Within DFT-PBE, LuAsO4 (lutetium arsenate) (Cmcm, #63) is found to have a net moment of 0.00 μB/atom.

SmCoBi (F-43m, #216) was studied in DFT-r2SCAN, where its energy of formation equals -0.39 eV/atom.

Within PBE+U, SrCoF6 (R-3m, #166) is found to have a net moment of 0.00 μB/atom.

Within DFT-r2SCAN, Ca2Mo3O8 (R3m, #160) is found to have a strongest Raman line above 50 cm⁻¹ of 447 cm⁻¹, a scattering efficiency of the strongest Raman line above 50 cm⁻¹ of 1366.2 10⁻⁹ per cm and steradian, a scattering efficiency of all the Raman lines above 50 cm⁻¹, longitudinal ones aside of 7202.6 10⁻⁹ per cm and steradian, a share of the strongest Raman line in the area of all above 50 cm⁻¹, longitudinal ones aside of 19 % and a highest vibration at Γ, without the longitudinal shift of 749 cm⁻¹.